[PBEsol on HSE06 geometries] diamond cubic silicon, silver at a substitutional site, charge -2, spin 1/2, about C1 symmetry, nucleus: Si with 4 Si at 2.35 to 2.36 Å, 3.84 Å from the atom with the most spin: local spin population from Voronoi analysis = 0.019 electrons